DFT results

At the AM05 level, a (100)-oriented surface of Al$_{4}$Cr$_{3}$ in I4/mmm, #139 (slab thickness = 6.0 Å) shows a largest spin moment on one atom of 3.816 μB. At the LDA level, Cu$_{4}$AgF$_{8}$ in C2/m, #12 shows a largest spin moment on one atom of 0.533 μB. According to GGA-PBEsol, FeCsF$_{4}$ in Pbcm, #57 (remark: not the ground state) has a largest spin moment on one atom of 4.005 μB. According to HSE06+D3(BJ), a sheet of Zr2VSe6 in R-3 (2 layers) has a largest spin moment on one atom of 1.168 μB. According to HSE, Rh substituting for Co in CoCuO3 in R-3 (1 in 8) has a largest spin moment on one atom of 1.011 μB. According to HISS, neutral Va$_\text{Bi}$ (4-fold site) in Bi$_{3}$Mg$_{4}$Cs in P4/mmm, #123 (supercell size: 32 atoms) (remark: doubtful: the run may have ended in a false, metastable or unconverged electronic or spin state) has a largest spin moment on one atom of 0.023 μB. At the r²SCAN level, Mg2ZnCoF8 in P-1 shows a largest spin moment on one atom of 2.767 μB and an energy of mixing from Mg3CoF8 and Zn3CoF8 in the C2/m structure of 0.339 meV/atom. According to r²SCAN, ordered USi$_{0.5}$Ge$_{0.5}$O$_{4}$ in I$\bar{4}$, #82 has a largest spin moment on one atom of 1.736 μB. At the mBEEF level, MnErO$_{3}$ in Pnma, #62 shows a largest spin moment on one atom of 3.660 μB. According to HSE, PuSe in Fm-3m has a largest spin moment on one atom of 5.173 μB. At the HSEsol level, ZnCoO$_{2}$ in Pc, #7 shows a largest spin moment on one atom of 2.428 μB. At the HSE level, a (110)-oriented film of MnInI$_{3}$ (approximately 8 Å thick, indexed in the ordered unit cell, with Br on the outermost I sites) (remark: doubtful: the result may have an error that comes from the set-up or the analysis) shows a largest spin moment on one atom of 4.448 μB.